First-principles data

Formula & System & Method & Remark & Result \\
\hline
low-density a-InGaZnO$_4$ (ρ = 4.75 g/cm³) & Zn atom (neighbours O at 1.89, 1.94, 1.96 and 2.07 Å; nearest metal In at 3.05 Å; 4.71 Å from the defect) at an O vacancy (charge +1; the missing O was bonded to 2 In and 1 Ga; nearest metals Ga at 1.8 Å, In at 2.1 Å, Zn at 3.3 Å, In at 3.5 Å and In at 3.7 Å) & LAK on r2SCAN geometries & a learned potential made the glass; this form is never the stable one in HSE06 & s contribution to the local spin moment in the PAW sphere 0.003 electrons; atomic p spin population (PAW sphere) 0.002 electrons; d component of the site-projected spin magnetisation (PAW sphere) 0.002 electrons \\
amorphous oxide of Ga and Zn in the atomic ratio 5:1 & O atom (neighbours Ga at 1.90 Å (which has 3 O), Ga at 1.91 Å (4 O), Ga at 1.92 Å (4 O); 3.18 Å from the defect) at an O vacancy holding one H (charge 0; as H on metal; the missing O was bonded to 3 Ga; nearest metals Ga at 1.7 Å, Ga at 1.8 Å, Ga at 2.4 Å, Ga at 3.4 Å and Ga at 3.7 Å) & DFT-r2SCAN & a learned potential made the glass; this form is never the stable one in HSE06 & s contribution to the local spin moment in the PAW sphere 0.006 electrons; atomic p spin population (PAW sphere) 0.050 electrons \\
amorphous In-Ga-Zn-O (In:Ga:Zn = 1:3:6) & Zn atom (neighbours O at 1.90, 1.97 and 1.98 Å; nearest metal Ga at 2.79 Å; 1.99 Å from the defect) at an O vacancy (charge +1; the missing O was bonded to 1 Ga and 3 Zn; nearest metals Ga at 1.6 Å, Zn at 2.0 Å, Zn at 2.0 Å, Zn at 2.6 Å and Zn at 3.5 Å) & HSE06 on r2SCAN geometries & a learned potential made the glass; this form is never the stable one in HSE06 & s contribution to the local spin moment in the PAW sphere 0.020 electrons; atomic p spin population (PAW sphere) 0.033 electrons; d component of the site-projected spin magnetisation (PAW sphere) 0.021 electrons \\
amorphous oxide of Ga and Zn in the atomic ratio 1:5 & O atom (neighbours Zn at 1.98 Å (which has 3 O), Zn at 1.99 Å (4 O), Zn at 2.01 Å (4 O), Zn at 2.07 Å (4 O); 2.41 Å from the defect) at an O vacancy holding two H (charge +1; as two H on metals; the missing O was bonded to 2 Ga and 1 Zn; nearest metals Ga at 1.7 Å, Zn at 1.8 Å, Ga at 2.9 Å, Zn at 3.5 Å and Zn at 3.5 Å) & DFT-r2SCAN & a learned potential made the glass; this form is never the stable one in HSE06 & s contribution to the local spin moment in the PAW sphere 0.004 electrons; atomic p spin population (PAW sphere) 0.116 electrons \\
am-Ga$_2$O$_3$ & O atom (neighbours Ga at 1.85 Å (which has 4 O), Ga at 1.86 Å (4 O), Ga at 1.91 Å (3 O); 2.91 Å from the defect) at an O vacancy holding one H (charge 0; as H on metal; the missing O was bonded to 3 Ga; nearest metals Ga at 1.8 Å, Ga at 2.0 Å, Ga at 2.2 Å, Ga at 3.2 Å and Ga at 3.3 Å) & DFT-r2SCAN & a learned potential made the glass; this form is never the stable one in HSE06 & s contribution to the local spin moment in the PAW sphere 0.010 electrons; atomic p spin population (PAW sphere) 0.037 electrons \\
amorphous Ga-Zn oxide (Ga:Zn = 1:1) & Ga atom (neighbours O at 1.85, 1.86 and 1.87 Å; H at 1.70 Å; nearest metal Ga at 3.06 Å; 1.7 Å from the defect) at an O vacancy holding one H (charge 0; as H on metal; the missing O was bonded to 2 Ga and 1 Zn; nearest metals Ga at 1.8 Å, Ga at 2.0 Å, Zn at 2.4 Å, Ga at 3.6 Å and Ga at 3.7 Å) & HSE06 on r2SCAN geometries & a learned potential made the glass; this form is never the stable one in HSE06 & s contribution to the local spin moment in the PAW sphere 0.020 electrons; atomic p spin population (PAW sphere) 0.027 electrons; d component of the site-projected spin magnetisation (PAW sphere) 0.004 electrons \\
amorphous In-Ga-Zn oxide (In:Ga:Zn = 1:1:2) & Zn atom (neighbours O at 1.81, 1.89 and 1.91 Å; nearest metal In at 2.99 Å; 3.75 Å from the defect) at an O vacancy holding one H (charge 0; as H on metal; the missing O was bonded to 3 In and 1 Zn; nearest metals Zn at 1.9 Å, In at 2.2 Å, In at 2.8 Å, In at 3.4 Å and Zn at 3.8 Å) & DFT-r2SCAN & a learned potential made the glass; this form is never the stable one in HSE06 & s contribution to the local spin moment in the PAW sphere -0.004 electrons; atomic p spin population (PAW sphere) 0.001 electrons; d component of the site-projected spin magnetisation (PAW sphere) 0.015 electrons \\
amorphous In-Ga-Zn-O (In:Ga:Zn = 2:1:1) & O atom (neighbours In at 2.17 Å (which has 5 O), In at 2.21 Å (5 O), In at 2.21 Å (5 O), In at 2.25 Å (6 O); 2.99 Å from the defect) at an O vacancy (charge +1; the missing O was bonded to 1 In, 1 Ga and 1 Zn; nearest metals Zn at 1.7 Å, Ga at 2.0 Å, In at 2.2 Å, Ga at 2.8 Å and Zn at 3.5 Å) & LAK on r2SCAN geometries & a learned potential made the glass; it may ionize in a larger cell; this form is never the stable one in HSE06 & s contribution to the local spin moment in the PAW sphere 0.004 electrons; atomic p spin population (PAW sphere) 0.041 electrons \\
amorphous In-Ga-Zn-O (In:Ga:Zn = 4:1:1) & O atom (neighbours Ga at 1.93 Å (which has 4 O), In at 2.07 Å (4 O), In at 2.27 Å (6 O), In at 2.51 Å (6 O); 3.47 Å from the defect) at an O vacancy (charge +1; the missing O was bonded to 3 In and 2 Zn; nearest metals In at 2.4 Å, Zn at 2.4 Å, In at 2.5 Å, Zn at 2.5 Å and In at 2.6 Å) & DFT-r2SCAN & a learned potential made the glass; it may ionize in a larger cell; this form is never the stable one in HSE06 & s contribution to the local spin moment in the PAW sphere 0.005 electrons; atomic p spin population (PAW sphere) 0.048 electrons \\
amorphous In-Ga-Zn-O (In:Ga:Zn = 1:2:1) & In atom (neighbours O at 2.13, 2.15, 2.16, 2.19, 2.20 and 2.26 Å; nearest metal Zn at 2.90 Å; 5.13 Å from the defect) at an O vacancy holding one H (charge 0; as H on metal; the missing O was bonded to 1 In and 2 Ga; nearest metals In at 1.5 Å, Ga at 1.8 Å, Zn at 2.3 Å, Ga at 2.8 Å and Zn at 3.7 Å) & DFT-r2SCAN & a learned potential made the glass; this form is never the stable one in HSE06 & s contribution to the local spin moment in the PAW sphere 0.001 electrons; atomic p spin population (PAW sphere) 0.001 electrons; d component of the site-projected spin magnetisation (PAW sphere) 0.001 electrons \\
amorphous oxide of Ga and Zn in the atomic ratio 1:2 & O atom (neighbours Ga at 1.84 Å (which has 4 O), Zn at 1.96 Å (4 O), Zn at 2.01 Å (4 O); H at 2.17 Å; 2.17 Å from the defect) at interstitial H (charge 0; as H on metal; nearest metals Zn at 1.8 Å, Zn at 2.3 Å, Zn at 2.4 Å, Ga at 2.7 Å and Ga at 2.8 Å) & LAK on r2SCAN geometries & a learned potential made the glass; the structure isn't a minimum in HSE06; this form is never the stable one in HSE06 & s contribution to the local spin moment in the PAW sphere 0.008 electrons; atomic p spin population (PAW sphere) 0.184 electrons \\
amorphous In-Ga oxide (In:Ga = 1:2) & O atom (neighbours Ga at 1.89 Å (which has 4 O), Ga at 2.01 Å (5 O), In at 2.16 Å (5 O), In at 2.37 Å (3 O); 4.93 Å from the defect) at an O vacancy holding one H (charge 0; as H on metal; the missing O was bonded to 2 In and 1 Ga; nearest metals Ga at 1.6 Å, In at 2.2 Å, In at 2.7 Å, Ga at 3.1 Å and Ga at 3.4 Å) & LAK on r2SCAN geometries & a learned potential made the glass; this form is never the stable one in HSE06 & s contribution to the local spin moment in the PAW sphere 0.008 electrons; atomic p spin population (PAW sphere) 0.054 electrons \\
amorphous oxide of In and Zn in the atomic ratio 1:3 & In atom (neighbours O at 2.09, 2.13, 2.14, 2.16 and 2.17 Å; nearest metal Zn at 3.05 Å; 5.27 Å from the defect) at an O vacancy (charge +1; the missing O was bonded to 2 In and 2 Zn; nearest metals In at 1.8 Å, Zn at 2.3 Å, In at 2.6 Å, Zn at 3.2 Å and Zn at 3.3 Å) & DFT-r2SCAN & a learned potential made the glass; it may ionize in a larger cell; this form is never the stable one in HSE06 & s contribution to the local spin moment in the PAW sphere 0.002 electrons; atomic p spin population (PAW sphere) 0.002 electrons; d component of the site-projected spin magnetisation (PAW sphere) 0.000 electrons \\
amorphous In-Ga-Zn oxide (In:Ga:Zn = 1:4:1) & Zn atom (neighbours O at 1.89, 1.94, 2.07 and 2.14 Å; nearest metal Ga at 2.76 Å; 2.69 Å from the defect) at an O vacancy holding two H (charge +1; as two H on metals; the missing O was bonded to 3 Ga and 1 Zn; nearest metals Ga at 1.8 Å, Ga at 2.0 Å, Ga at 2.4 Å, Zn at 2.5 Å and Ga at 3.5 Å) & LAK on r2SCAN geometries & a learned potential made the glass; the structure isn't a minimum in HSE06; this form is never the stable one in HSE06 & s contribution to the local spin moment in the PAW sphere -0.002 electrons; atomic p spin population (PAW sphere) -0.002 electrons; d component of the site-projected spin magnetisation (PAW sphere) 0.000 electrons \\
amorphous In-Ga-Zn-O (In:Ga:Zn = 1:3:2) & Zn atom (neighbours O at 1.90, 1.99, 2.03 and 2.09 Å; nearest metal Ga at 3.03 Å; 4.69 Å from the defect) at an O vacancy holding one H (charge 0; as H on metal; the missing O was bonded to 1 In, 1 Ga and 1 Zn; nearest metals Zn at 1.9 Å, In at 2.2 Å, Ga at 2.9 Å, Zn at 3.3 Å and Zn at 3.7 Å) & HSE06 on r2SCAN geometries & a learned potential made the glass; this form is never the stable one in HSE06 & s contribution to the local spin moment in the PAW sphere 0.003 electrons; atomic p spin population (PAW sphere) 0.003 electrons; d component of the site-projected spin magnetisation (PAW sphere) 0.001 electrons \\
amorphous oxide of Ga and Zn in the atomic ratio 2:1 & O atom (neighbours Ga at 1.86 Å (which has 3 O), Ga at 1.88 Å (4 O), Ga at 1.89 Å (4 O); 5.42 Å from the defect) at an O vacancy holding one H (charge 0; as H on metal; the missing O was bonded to 2 Ga and 1 Zn; nearest metals Ga at 1.9 Å, Ga at 2.0 Å, Zn at 2.1 Å, Ga at 2.6 Å and Zn at 3.1 Å) & LAK on r2SCAN geometries & a learned potential made the glass; this form is never the stable one in HSE06 & s contribution to the local spin moment in the PAW sphere 0.007 electrons; atomic p spin population (PAW sphere) 0.045 electrons \\
amorphous oxide of In and Zn in the atomic ratio 1:2 & H atom (neighbours Zn at 1.68 Å (which has 4 O), In at 2.39 Å (5 O); nearest O at 2.44 and 2.60 Å) with the most spin in its sphere at interstitial H (charge 0; as H on metal; nearest metals Zn at 1.7 Å, In at 2.4 Å, Zn at 2.8 Å, In at 2.9 Å and Zn at 3.1 Å) & DFT-r2SCAN & a learned potential made the glass; the structure isn't a minimum in HSE06; this form is never the stable one in HSE06 & s contribution to the local spin moment in the PAW sphere 0.190 electrons \\
amorphous In-Ga-Zn-O (In:Ga:Zn = 3:2:1) & Ga atom (neighbours O at 1.80, 1.80 and 1.87 Å; nearest metal In at 2.99 Å; 2.08 Å from the defect) at an O vacancy (charge +1; the missing O was bonded to 1 In and 2 Ga; nearest metals Ga at 1.8 Å, Ga at 2.1 Å, In at 2.6 Å, Ga at 3.3 Å and Zn at 3.6 Å) & HSE06 on r2SCAN geometries & a learned potential made the glass; it may ionize in a larger cell; this form is never the stable one in HSE06 & s contribution to the local spin moment in the PAW sphere 0.018 electrons; atomic p spin population (PAW sphere) 0.024 electrons; d component of the site-projected spin magnetisation (PAW sphere) 0.009 electrons \\
amorphous In-Ga-Zn-O (In:Ga:Zn = 2:1:2) & O atom (neighbours Ga at 2.00 Å (which has 5 O), Zn at 2.15 Å (5 O), In at 2.16 Å (4 O), In at 2.44 Å (6 O); 3.36 Å from the defect) at an O vacancy (charge +1; the missing O was bonded to 3 In and 1 Zn; nearest metals In at 2.0 Å, Zn at 2.1 Å, In at 2.2 Å, In at 2.6 Å and Zn at 3.6 Å) & DFT-r2SCAN & a learned potential made the glass; this form is never the stable one in HSE06 & s contribution to the local spin moment in the PAW sphere 0.004 electrons; atomic p spin population (PAW sphere) 0.044 electrons \\